DFT results

compound  space group  case  theory  hole mass (harmonic mean over directions) [m_e]
O3-NaCoO2  -  20 GPa  SCAN  3.002
cubic Na2KBiF6  Fm-3m, No. 225  -  DFT (r2SCAN)  1.839